Calculated properties

According to HSE06 on r2SCAN geometries, an O atom (bonded to 1 In, 1 Ga and 1 Zn at 1.82 to 2.06 Å) in a-InGaZnO$_4$ (low density, 5.24 g/cc) (undefected host, quenched structure no. 5) (remark: such values missed their lab check; a learned potential made the glass) has a ¹⁷O NMR quadrupolar coupling parameter C_Q of 4.95 MHz.
According to r²SCAN, an O atom (bonded to 2 In and 1 Ga at 1.81 to 2.17 Å) in non-crystalline In–Ga–Zn oxide with [In]:[Ga]:[Zn] = 4:2:3 (undefected host, quenched structure no. 3) (remark: such values missed their lab check; a learned potential made the glass) has a ¹⁷O NMR quadrupolar coupling parameter C_Q of 4.97 MHz and a quadrupolar asymmetry of 0.74.
At the LAK on r2SCAN geometries level, an O atom (bonded to 1 In, 1 Ga and 1 Zn; 3.34 Å from the defect) at interstitial H (charge +1; as a hydroxyl; nearest metals Ga at 2.3 Å, Zn at 2.4 Å, Ga at 3.3 Å, Zn at 3.3 Å and Zn at 3.4 Å) in non-crystalline In–Ga–Zn oxide with [In]:[Ga]:[Zn] = 1:3:2 (remark: such values missed their lab check; a learned potential made the glass) shows a ¹⁷O NMR quadrupolar coupling parameter C_Q of 3.98 MHz.
According to r²SCAN, an O atom (bonded to 4 In; 2.79 Å from the defect) at interstitial H (charge -1; as H on metal; nearest metals In at 1.9 Å, In at 2.2 Å, In at 2.6 Å, In at 3.2 Å and In at 3.3 Å) in non-crystalline In–Ga–Zn oxide with [In]:[Ga]:[Zn] = 10:1:1 (remark: such values missed their lab check; a learned potential made the glass; usually not the lowest form at this charge) has a ¹⁷O NMR quadrupolar coupling parameter C_Q of 2.23 MHz and a quadrupolar asymmetry of 0.71.
At the r²SCAN level, an O atom (bonded to 4 In; 3.56 Å from the defect) at an O vacancy (charge +2; the missing O was bonded to 2 In and 1 Ga; nearest metals In at 2.1 Å, In at 2.4 Å, Ga at 2.6 Å, Ga at 3.6 Å and In at 3.7 Å) in a-InGaO (In:Ga = 1:1) (remark: such values missed their lab check; a learned potential made the glass; includes a lasting rearrangement of the glass) shows a ¹⁷O NMR quadrupolar coupling parameter C_Q of -2.95 MHz and a quadrupolar asymmetry of 0.63.